We ran r2SCAN50 on the neutral Ca self-interstitial in Ca3STe2 (P-3m1, no. 164) (supercell of 24 atoms) (remark: doubtful: the moment doesn't fit the electron count, so bands are partly filled on this k-mesh) and found that its calculated width of the largest electronic gap close to EF is 1.900 eV, its calculated energy separation between the highest filled and lowest empty states is 0.000 eV, its total spin magnetic moment of the cell is 1 Bohr magnetons and its maximum site-projected spin moment is 0.070 Bohr magnetons.

We ran hybrid DFT (HSE06) on In7Te10 (R32, no. 155) and found that its calculated width of the largest electronic gap close to EF is 1.769 eV and its calculated energy separation between the highest filled and lowest empty states is 1.769 eV.

When ordered K0.5Na0.5C (Pnma, no. 62) is calculated with TM, the calculated width of the largest electronic gap close to EF is 4.123 eV and the calculated energy separation between the highest filled and lowest empty states is 4.123 eV.

When InGa2Al5P8 (Pm) is calculated with hybrid DFT (HSE06), the calculated width of the largest electronic gap close to EF is 2.269 eV and the calculated energy separation between the highest filled and lowest empty states is 2.269 eV.

When C substituting for N in Ba4N2FBr (R-3m) (1 in 8) is calculated with DFT-PBEsol (remark: doubtful), the calculated width of the largest electronic gap close to EF is 0.278 eV.

We ran hybrid DFT (HSE06) on Se substituting for O (site 1 of 2) in SiO2 (Ibam) (2.08% Se) and found that its calculated width of the largest electronic gap close to EF is 5.462 eV and its calculated energy separation between the highest filled and lowest empty states is 5.462 eV. Measurements on undoped SiO2 (phase not stated) find a band gap of 9.0 eV (indirect).

When Sn substituting for S (site 1 of 3) in GeS2 (Fdd2) (1 in 24) is calculated with hybrid DFT (HSE06), the calculated width of the largest electronic gap close to EF is 2.716 eV and the calculated energy separation between the highest filled and lowest empty states is 2.716 eV. When undoped GeS2 (phase not stated) is measured, the band gap is 3.4 eV.

When the neutral vanadium vacancy (site 2 of 2) in GaCrV2O6 (R3, no. 146) (supercell of 40 atoms) is calculated with DFT (r2SCAN), the calculated width of the largest electronic gap close to EF is 0.392 eV and the calculated energy separation between the highest filled and lowest empty states is 0.392 eV.